First-principles data

FH$_2$Y (P4/mmm) by GGA-PBE => electron effective mass m* 0.80 m_0
AuGaO$_2$ (P3m1), keeping the AuAlO$_2$ lattice by PBE+D3(BJ) => average band velocity magnitude at E$_F$ 1.297 10⁵ m/s